{"formula": "O vacancy close to the SiO2/Al0.25Ga0.75N interface for the two polar orientations of Al0.25Ga0.75N", "case": "1.0 Å into the amorphous SiO2 from interface 1, the metal face, (0001), of Al0.25Ga0.75N against SiO2, at a site bonded to 1 Al + 1 Si", "xc": "HSE", "remark": "one site in one model; includes a wider rearrangement of the stack; this method missed its lab check; includes rebonding", "offset ΔQ of the potential energy minima in the configuration coordinate diagram, +2/0 [amu^½ Å]": 19.5}
{"formula": "monoclinic HfO2", "sg": "#14", "case": "W_Hf-Si_Hf complex, net spin 0 μB at charge +2 and 1 μB at charge +1", "xc": "DD-r2SCAN", "generalized coordinate change ΔQ, charge states +2/+1 [amu^½ Å]": 1.58, "largest atom displacement on changing charge state, +2/+1 [Å]": 0.11}
{"formula": "zincblende GaAs", "sg": "#216", "case": "Vac_As-Se_As complex, net spin 0 μB at charge 0 and 1 μB at charge -1", "xc": "HSE", "remark": "one charge is never the lowest (negative U); the same atoms are lower as another defect; it has rearranged away from the named sites", "generalized coordinate change ΔQ, charge states 0/-1 [amu^½ Å]": 16.59, "largest atom displacement on changing charge state, 0/-1 [Å]": 1.62}
{"formula": "zincblende InP", "case": "Rh_In, net spin 2 μB at charge 0 and 3 μB at charge -1", "xc": "HISS", "remark": "the spin is unsure", "generalized coordinate change ΔQ, charge states 0/-1 [amu^½ Å]": 2.49, "largest atom displacement on changing charge state, 0/-1 [Å]": 0.14}
{"formula": "3C-SiC", "sg": "#216", "case": "Ir_Si, net spin 0 μB at charge +1 and 1 μB at charge 0", "xc": "HISS", "generalized coordinate change ΔQ, charge states +1/0 [amu^½ Å]": 0.72, "largest atom displacement on changing charge state, +1/0 [Å]": 0.06}
{"formula": "near-interfacial Si_i defect in a SiO2/Si3N4 stack", "case": "6.6 Å into the amorphous Si3N4 from interface 2, bonded to 4 N at charge +4, bonded to 1 H + 2 N + 1 Si at charge -2", "xc": "HSE", "remark": "one site in one model; its rebonding leaves an atom further out short of a bond; the defect moves or rebonds away from this site; not converged with the cell's size; this method missed its lab check; includes rebonding", "offset ΔQ of the potential energy minima in the configuration coordinate diagram, +2/0 [amu^½ Å]": 8.9}
{"formula": "α-GaN", "case": "Mn_Ga-Ge_Ga complex, net spin 4 μB at charge +1 and 5 μB at charge 0", "xc": "HSE", "generalized coordinate change ΔQ, charge states +1/0 [amu^½ Å]": 1.31, "largest atom displacement on changing charge state, +1/0 [Å]": 0.16}
{"formula": "quartz (SiO2)", "sg": "#154", "case": "Cu_i-C_O complex, net spin 0 μB at charge +3 and 1 μB at charge +2, in a metastable form at charge +2", "xc": "r²SCAN", "remark": "the same atoms are lower as another defect; the pair isn't bound at some charges; an unsure charge correction", "generalized coordinate change ΔQ, charge states +3/+2 [amu^½ Å]": 7.46, "largest atom displacement on changing charge state, +3/+2 [Å]": 0.87}
{"formula": "bixbyite In2O3", "sg": "#206", "case": "H_i-Zn_In complex, on the In site with 6 O neighbours at a mean 2.19 Å, net spin 1 μB at charge +1 and 0 μB at charge 0, in a metastable form at charge +1", "xc": "r²SCAN", "generalized coordinate change ΔQ, charge states +1/0 [amu^½ Å]": 1.20, "largest atom displacement on changing charge state, +1/0 [Å]": 0.08}
{"formula": "argutite (GeO2)", "case": "Zn_Ge, net spin 3 μB at charge +1 and 2 μB at charge 0", "xc": "HSE", "generalized coordinate change ΔQ, charge states +1/0 [amu^½ Å]": 1.06, "largest atom displacement on changing charge state, +1/0 [Å]": 0.05}
{"formula": "diamond-cubic Ge", "case": "Vac_Ge-Vac_Ge complex, net spin 1 μB at charge -1 and 2 μB at charge -2", "xc": "DD-r2SCAN", "remark": "the spin is unsure; a lower electronic state was found; less sure for a partly filled level; depends on the cell's size", "generalized coordinate change ΔQ, charge states -1/-2 [amu^½ Å]": 1.15, "largest atom displacement on changing charge state, -1/-2 [Å]": 0.04}
{"formula": "sphalerite ZnSe", "case": "Se_Zn, net spin 1 μB at charge +1 and 0 μB at charge 0", "xc": "DD-r2SCAN", "generalized coordinate change ΔQ, charge states +1/0 [amu^½ Å]": 4.11, "largest atom displacement on changing charge state, +1/0 [Å]": 0.34}
{"formula": "V_Si near the SiO2/4H-SiC(1-100) interface", "case": "0.2 Å into the 4H-SiC from interface 2, at a site bonded to 3 C + 1 O", "xc": "HSE", "remark": "one site in one model; the defect moves or rebonds away from this site; this method missed its lab check; includes rebonding", "offset ΔQ of the potential energy minima in the configuration coordinate diagram, 0/-2 [amu^½ Å]": 13.7}
{"formula": "hexagonal La2O3", "case": "Sn_La, net spin 1 μB at charge -2 and 0 μB at charge -3", "xc": "r²SCAN", "remark": "one charge is never the lowest (negative U); the same atoms are lower as another defect", "generalized coordinate change ΔQ, charge states -2/-3 [amu^½ Å]": 4.08, "largest atom displacement on changing charge state, -2/-3 [Å]": 0.25}
{"formula": "zircon-type ZrSiO4", "case": "P_Si, net spin 0 μB at charge +1 and 1 μB at charge 0", "xc": "r²SCAN", "remark": "one charge is never the lowest (negative U)", "generalized coordinate change ΔQ, charge states +1/0 [amu^½ Å]": 0.45, "largest atom displacement on changing charge state, +1/0 [Å]": 0.02}
{"formula": "beta-Si3N4", "sg": "#176", "case": "H_i-C_N complex, on the N site with 3 Si neighbours at a mean 1.74 Å, net spin 1 μB at charge -1 and 0 μB at charge -2, in a metastable form at charge -2", "xc": "HSE", "remark": "one charge is never the lowest (negative U); the pair isn't bound at some charges", "generalized coordinate change ΔQ, charge states -1/-2 [amu^½ Å]": 2.55, "largest atom displacement on changing charge state, -1/-2 [Å]": 0.27}
{"formula": "α-Al2O3", "case": "Vac_O-Ge_Al complex, net spin 0 μB at charge +3 and 1 μB at charge +2, in a metastable form at charge +3", "xc": "r²SCAN", "remark": "one charge is never the lowest (negative U); the pair isn't bound at some charges", "generalized coordinate change ΔQ, charge states +3/+2 [amu^½ Å]": 2.79, "largest atom displacement on changing charge state, +3/+2 [Å]": 0.28}
{"formula": "ordered Hf0.5Zr0.5O2", "sg": "#7", "case": "Si_Hf, net spin 0 μB at charge 0 and 1 μB at charge -1, in a metastable form at charge 0", "xc": "HSE", "generalized coordinate change ΔQ, charge states 0/-1 [amu^½ Å]": 5.12, "largest atom displacement on changing charge state, 0/-1 [Å]": 0.49}
{"formula": "monoclinic Ga2O3", "case": "Vac_Ga-Hf_Ga complex, on the Ga site with 4 O neighbours at a mean 1.84 Å and the Ga site with 4 O neighbours at a mean 1.84 Å, net spin 1 μB at charge +1 and 2 μB at charge 0, in a metastable form at charge +1", "xc": "HSE", "remark": "it has rearranged away from the named sites; one charge is never the lowest (negative U); may be a broken-symmetry spin state; its two charges lie on unlike sites", "generalized coordinate change ΔQ, charge states +1/0 [amu^½ Å]": 2.49, "largest atom displacement on changing charge state, +1/0 [Å]": 0.25}
{"formula": "C", "sg": "Fd-3m", "case": "Pt on C's site, net spin 1 μB at charge +1 and 0 μB at charge 0", "xc": "DD-r2SCAN", "remark": "the spin is unsure", "generalized coordinate change ΔQ, charge states +1/0 [amu^½ Å]": 2.62, "largest atom displacement on changing charge state, +1/0 [Å]": 0.17}
{"formula": "tetragonal rutile SnO2", "case": "Ir_Sn, net spin 2 μB at charge +1 and 1 μB at charge 0", "xc": "r²SCAN", "generalized coordinate change ΔQ, charge states +1/0 [amu^½ Å]": 1.12, "largest atom displacement on changing charge state, +1/0 [Å]": 0.04}
{"formula": "wurtzite AlN", "sg": "#186", "case": "Ir_Al, net spin 1 μB at charge +1 and 2 μB at charge 0", "xc": "HSE", "generalized coordinate change ΔQ, charge states +1/0 [amu^½ Å]": 1.41, "largest atom displacement on changing charge state, +1/0 [Å]": 0.12}
{"formula": "zincblende CdTe", "sg": "#216", "case": "Ag_Cd, net spin 1 μB at charge 0 and 0 μB at charge -1", "xc": "DD-r2SCAN", "generalized coordinate change ΔQ, charge states 0/-1 [amu^½ Å]": 2.37, "largest atom displacement on changing charge state, 0/-1 [Å]": 0.06}
{"formula": "c-Si", "case": "N_Si-Ge_Si complex, net spin 1 μB at charge 0 and 0 μB at charge -1", "xc": "r²SCAN", "generalized coordinate change ΔQ, charge states 0/-1 [amu^½ Å]": 2.67, "largest atom displacement on changing charge state, 0/-1 [Å]": 0.26}
{"formula": "N substituting for O near the a-HfO2/a-InGa3Zn2O8 interface", "case": "0.1 Å into the amorphous InGa3Zn2O8 from interface 1, at a site bonded to 2 Hf + 1 In", "xc": "HSE", "remark": "one site in one model; one charge is only metastable; the glass itself may hold the carrier; includes a wider rearrangement of the stack; not converged with the cell's size; this method missed its lab check; includes rebonding", "offset ΔQ of the potential energy minima in the configuration coordinate diagram, +2/-1 [amu^½ Å]": 48.6}
{"formula": "zircon-type HfSiO4", "case": "F_O, net spin 1 μB at charge 0 and 0 μB at charge -1", "xc": "r²SCAN", "remark": "one charge is never the lowest (negative U)", "generalized coordinate change ΔQ, charge states 0/-1 [amu^½ Å]": 2.49, "largest atom displacement on changing charge state, 0/-1 [Å]": 0.18}
{"formula": "Si vacancy near the interface in a HfO2/SiO2/Si(110) stack", "case": "2.8 Å into the Si from interface 1, the upper (110) face of Si against SiO2, at a site bonded to 4 Si", "xc": "HSE", "remark": "one site in one model; one charge is only metastable; includes a wider rearrangement of the stack; not converged with the cell's size; this method missed its lab check; includes rebonding", "offset ΔQ of the potential energy minima in the configuration coordinate diagram, +2/0 [amu^½ Å]": 16.9}
{"formula": "wurtzite ZnO", "sg": "#186", "case": "Se_O, net spin 0 μB at charge +2 and 1 μB at charge +1", "xc": "HSE", "generalized coordinate change ΔQ, charge states +2/+1 [amu^½ Å]": 9.25, "largest atom displacement on changing charge state, +2/+1 [Å]": 0.99}
{"formula": "BN", "sg": "F-43m", "case": "Mn on B's site, net spin 2 μB at charge +2 and 1 μB at charge +1", "xc": "r²SCAN", "generalized coordinate change ΔQ, charge states +2/+1 [amu^½ Å]": 0.37, "largest atom displacement on changing charge state, +2/+1 [Å]": 0.03}
{"formula": "interstitial O near the interface of amorphous SiO2 on amorphous InGaZnO4 (model 2)", "case": "6.3 Å into the amorphous InGaZnO4 from interface 2, bonded to 1 Ga + 1 In + 1 Zn at charge +2, bonded to 1 Ga + 1 In + 1 Zn at charge -2", "xc": "HSE", "remark": "one site in one model; the glass itself may hold the carrier; this method missed its lab check; includes rebonding", "offset ΔQ of the potential energy minima in the configuration coordinate diagram, +2/+1 [amu^½ Å]": 19.3}
{"formula": "zinc-blende GaSb", "sg": "F-43m", "case": "Sb on Ga's site, net spin 0 μB at charge +2 and 1 μB at charge +1", "xc": "r²SCAN", "generalized coordinate change ΔQ, charge states +2/+1 [amu^½ Å]": 1.95, "largest atom displacement on changing charge state, +2/+1 [Å]": 0.07}
{"formula": "rutile TiO2", "sg": "#136", "case": "Fe_Ti, net spin 5 μB at charge -1 and 4 μB at charge -2", "xc": "HISS", "remark": "depends on the cell's size", "generalized coordinate change ΔQ, charge states -1/-2 [amu^½ Å]": 1.28, "largest atom displacement on changing charge state, -1/-2 [Å]": 0.11}